First-principles data

[DFT-PBEsol] PbSnGe2 in Pmc2_1: volume = 30 Å³ per atom
[DFT-PBEsol] Ti2YN3 in I4/mmm: volume = 11 Å³ per atom